{"compound": "wurtzite CdSe", "method": "r²SCAN+rVV10", "Cd RMS displacement per axis at 298 K [Å]": 0.150, "Se RMS displacement per axis at 298 K [Å]": 0.131}
{"compound": "tetragonal CsKNa2Li12Si4O16", "space_group": "I4/m", "method": "DFT-r2SCAN", "Cs RMS displacement per axis at 298 K [Å]": 0.114, "K RMS displacement per axis at 298 K [Å]": 0.105, "Na RMS displacement per axis at 298 K [Å]": 0.115, "Li RMS displacement per axis at 298 K [Å]": 0.139, "Si RMS displacement per axis at 298 K [Å]": 0.072, "O RMS displacement per axis at 298 K [Å]": 0.101}
{"compound": "tetragonal BiCrWO6", "space_group": "P42nm", "method": "r²SCAN+U", "Bi RMS displacement per axis at 298 K [Å]": 0.080, "Cr RMS displacement per axis at 298 K [Å]": 0.062, "W RMS displacement per axis at 298 K [Å]": 0.057, "O RMS displacement per axis at 298 K [Å]": 0.088}
{"compound": "orthorhombic Cs2Te", "space_group": "Pnma", "method": "r²SCAN+rVV10", "Cs RMS displacement per axis at 298 K [Å]": 0.223, "Te RMS displacement per axis at 298 K [Å]": 0.197}
{"compound": "HfMoO4", "space_group": "C2/m", "method": "r²SCAN+U", "Hf RMS displacement per axis at 298 K [Å]": 0.062, "Mo RMS displacement per axis at 298 K [Å]": 0.054, "O RMS displacement per axis at 298 K [Å]": 0.074}
{"compound": "rhombohedral K3Bi3HfSe8", "space_group": "R-3m", "method": "r²SCAN+rVV10", "K RMS displacement per axis at 298 K [Å]": 0.144, "Bi RMS displacement per axis at 298 K [Å]": 0.112, "Hf RMS displacement per axis at 298 K [Å]": 0.109, "Se RMS displacement per axis at 298 K [Å]": 0.106}
{"compound": "monoclinic SrMgB2O5", "space_group": "P21/c", "method": "DFT-r2SCAN", "Sr RMS displacement per axis at 298 K [Å]": 0.087, "Mg RMS displacement per axis at 298 K [Å]": 0.083, "B RMS displacement per axis at 298 K [Å]": 0.082, "O RMS displacement per axis at 298 K [Å]": 0.097}
{"compound": "hexagonal PrCuIn", "space_group": "P-62m", "method": "DFT-r2SCAN", "Pr RMS displacement per axis at 298 K [Å]": 0.094, "Cu RMS displacement per axis at 298 K [Å]": 0.108, "In RMS displacement per axis at 298 K [Å]": 0.094}
{"compound": "orthorhombic YAuSe2", "space_group": "Pmn21", "method": "r²SCAN+rVV10", "Y RMS displacement per axis at 298 K [Å]": 0.118, "Au RMS displacement per axis at 298 K [Å]": 0.170, "Se RMS displacement per axis at 298 K [Å]": 0.114}
{"compound": "ε-Fe2N-type W2C", "method": "DFT-r2SCAN", "W RMS displacement per axis at 298 K [Å]": 0.056, "C RMS displacement per axis at 298 K [Å]": 0.060}
{"compound": "orthorhombic Cu2ZnSiTe2S2", "space_group": "Fmm2", "method": "DFT-r2SCAN", "Cu RMS displacement per axis at 298 K [Å]": 0.126, "Zn RMS displacement per axis at 298 K [Å]": 0.123, "Si RMS displacement per axis at 298 K [Å]": 0.091, "Te RMS displacement per axis at 298 K [Å]": 0.097, "S RMS displacement per axis at 298 K [Å]": 0.097}
{"compound": "tetragonal MgInCrO4", "space_group": "P4122", "method": "r²SCAN+U", "Mg RMS displacement per axis at 298 K [Å]": 0.071, "In RMS displacement per axis at 298 K [Å]": 0.065, "Cr RMS displacement per axis at 298 K [Å]": 0.058, "O RMS displacement per axis at 298 K [Å]": 0.070}
{"compound": "Ba2SrO3", "space_group": "Immm", "method": "DFT-r2SCAN", "Ba RMS displacement per axis at 298 K [Å]": 0.093, "Sr RMS displacement per axis at 298 K [Å]": 0.090, "O RMS displacement per axis at 298 K [Å]": 0.108}
{"compound": "monoclinic Ca2AlMoO6", "space_group": "P21/c", "method": "r²SCAN+U", "Ca RMS displacement per axis at 298 K [Å]": 0.081, "Al RMS displacement per axis at 298 K [Å]": 0.060, "Mo RMS displacement per axis at 298 K [Å]": 0.052, "O RMS displacement per axis at 298 K [Å]": 0.076}
{"compound": "trigonal Cs3Ca2MgCl9", "space_group": "P-3m1", "method": "r²SCAN+rVV10", "Cs RMS displacement per axis at 298 K [Å]": 0.154, "Ca RMS displacement per axis at 298 K [Å]": 0.101, "Mg RMS displacement per axis at 298 K [Å]": 0.106, "Cl RMS displacement per axis at 298 K [Å]": 0.155}
{"compound": "cubic Nb3Co2Si", "space_group": "Fd-3m", "method": "DFT-r2SCAN", "Nb RMS displacement per axis at 298 K [Å]": 0.078, "Co RMS displacement per axis at 298 K [Å]": 0.069, "Si RMS displacement per axis at 298 K [Å]": 0.070}
{"compound": "rhombohedral Ag6MgF12", "space_group": "R-3", "method": "DFT-r2SCAN", "Ag RMS displacement per axis at 298 K [Å]": 0.118, "Mg RMS displacement per axis at 298 K [Å]": 0.096, "F RMS displacement per axis at 298 K [Å]": 0.143}
{"compound": "tetragonal HfSnO4", "space_group": "I-4m2", "method": "DFT-r2SCAN", "Hf RMS displacement per axis at 298 K [Å]": 0.060, "Sn RMS displacement per axis at 298 K [Å]": 0.060, "O RMS displacement per axis at 298 K [Å]": 0.085}
{"compound": "monoclinic BaNi2S4", "space_group": "P21/m", "method": "DFT-r2SCAN", "Ba RMS displacement per axis at 298 K [Å]": 0.105, "Ni RMS displacement per axis at 298 K [Å]": 0.087, "S RMS displacement per axis at 298 K [Å]": 0.093}
{"compound": "In7Te10", "space_group": "R32", "method": "r²SCAN+rVV10", "In RMS displacement per axis at 298 K [Å]": 0.138, "Te RMS displacement per axis at 298 K [Å]": 0.146}
{"compound": "monoclinic YBiS3", "space_group": "P21/m", "method": "r²SCAN+rVV10", "Y RMS displacement per axis at 298 K [Å]": 0.100, "Bi RMS displacement per axis at 298 K [Å]": 0.107, "S RMS displacement per axis at 298 K [Å]": 0.104}
{"compound": "rhombohedral MgV(CO3)2", "space_group": "R-3", "method": "r²SCAN+U", "Mg RMS displacement per axis at 298 K [Å]": 0.074, "V RMS displacement per axis at 298 K [Å]": 0.065, "C RMS displacement per axis at 298 K [Å]": 0.068, "O RMS displacement per axis at 298 K [Å]": 0.080}
{"compound": "K2Nd2IrO7", "space_group": "R-3c", "method": "DFT-r2SCAN", "K RMS displacement per axis at 298 K [Å]": 0.116, "Nd RMS displacement per axis at 298 K [Å]": 0.077, "Ir RMS displacement per axis at 298 K [Å]": 0.067, "O RMS displacement per axis at 298 K [Å]": 0.102}
{"compound": "monoclinic Bi2(SeO4)(TeO3)2", "space_group": "C2/c", "method": "DFT-r2SCAN", "Bi RMS displacement per axis at 298 K [Å]": 0.108, "Te RMS displacement per axis at 298 K [Å]": 0.102, "Se RMS displacement per axis at 298 K [Å]": 0.106, "O RMS displacement per axis at 298 K [Å]": 0.145}